{"compound": "Sc2Ni5B4", "space_group": "C2/m", "system": "(001) surface, no spin", "method": "r²SCAN", "workfunction [eV]": 3.3}
{"compound": "ScGeO", "space_group": "P4/nmm", "system": "(100) surface", "method": "r²SCAN", "workfunction [eV]": 3.8}
{"compound": "Mg2Pd", "space_group": "Fd-3m", "system": "(111) surface", "method": "r²SCAN", "workfunction [eV]": 3.2}
{"compound": "Ga₂TiMg", "space_group": "P4/mmm", "system": "(1 1 1) face", "method": "r²SCAN", "workfunction [eV]": 4.2}
{"compound": "AlHf", "space_group": "Pnma", "system": "(0 1 0) face", "method": "r²SCAN", "workfunction [eV]": 4.1}
{"compound": "Pt₅Er", "space_group": "P6/mmm", "system": "(11-20) face", "method": "r²SCAN", "workfunction [eV]": 5.0}
{"compound": "Sc₄O", "space_group": "P2/m", "system": "(1 0 0) face", "method": "r²SCAN", "workfunction [eV]": 3.9}
{"compound": "Pt₃Hf", "space_group": "Pmmn", "system": "(0 2 1) face", "method": "r²SCAN", "workfunction [eV]": 4.7}